[rev-vdW-DF2] Mo(HN(CH3)2)(N(CH3)2)2N adsorbed on Mo/N-terminated β-Mo2N(001): shortest bond from adsorbate Mo to surface Mo = 2.85 Å, nearest surface Mo distance from adsorbate N = 2.05 Å, largest Mo-N bond length inside the adsorbate = 2.33 Å, largest C-N bond length inside the adsorbate = 1.48 Å
[rev-vdW-DF2] Mo(CH3)Cl4 adsorbed on the Mo(111) surface (remark: some starts fell apart, so it may be short-lived): shortest bond from adsorbate Mo to surface Mo = 2.77 Å, nearest surface Mo distance from adsorbate Cl = 2.37 Å, intra-adsorbate Mo–C bond length = 2.25 Å, intra-adsorbate C–H bond length = 1.10 Å, largest Mo-Cl bond length inside the adsorbate = 2.57 Å